crystal	case	method	remark	result
amorphous HfO2 on amorphous InGaZn4O7	O atom (bonded to 1 Ga at 1.80 Å and 2 Zn at 1.91 to 2.00 Å; 0.8 Å from the defect's centre; 2.6 Å into the amorphous InGaZn4O7 from the interface) at an O vacancy (charge +2; 2.0 Å into the amorphous InGaZn4O7 from the interface) in a stack	PBEsol ΔSCF on HSE06 geometries	atoms' shifts narrowly missed their lab check; one small model of the interface; includes a wider rearrangement of the stack; atoms move off their sites	EB(O 1s, with defect) − EB(O 1s, same atom without defect) 0.25 eV; O 1s chemical shift due to initial-state effects, relative to the same atom in the defect-free system 0.09 eV; O 1s ΔBE, final-state part (with defect minus without, same atom) 0.16 eV
a-InGaZnO4 obtained at a quenching rate of 270 K ps⁻¹	O atom (neighbours Zn at 1.88 Å (which has 4 O), Zn at 1.97 Å (3 O), Zn at 1.98 Å (4 O), Zn at 2.05 Å (4 O); 2.69 Å from the defect) at an O vacancy holding one H (charge -1; as H on metal; the missing O was bonded to 1 In, 1 Ga and 2 Zn; nearest metals Ga at 1.7 Å, Zn at 1.9 Å, In at 2.1 Å, Zn at 2.2 Å and Zn at 3.4 Å)	HSE06 ΔSCF on r²SCAN geometries	not checked against measurements; a learned potential made the glass; metals trap two of the electrons, and in HSE06 such forms are almost never as stable as charge +1; without the cell's charged background, about 0.2 eV higher per unit of positive charge	O 1s core-level binding energy shift relative to the O average in the defect-free film -0.13 eV
indium gallium oxide (amorphous, 1 In per 2 Ga)	O atom (neighbours Ga at 1.86 Å (which has 5 O), Ga at 1.90 Å (5 O), In at 2.09 Å (5 O)), defect-free, quenched sample 8	r²SCAN ΔSCF	not checked against measurements; a learned potential made the glass	O 1s core-level binding energy shift relative to the O average in the defect-free film -0.48 eV
monoclinic gallia	(F_O + Zn_Ga) complex, charge 0, on the O site with 3 Ga at 1.84 to 1.94 Å and the Ga site with 4 O at 1.84 to 1.87 Å, atom: O with 2 Ga at 1.81 to 1.88 Å and 1 Zn at 1.87 Å, 1.9 Å from the defect	HSE06 ΔSCF on r²SCAN geometries	such values missed their lab check	O 1s binding energy shift with respect to the corresponding site in the pristine bulk -0.57 eV; O 1s binding energy minus its site-averaged value in the defect-free lattice -0.44 eV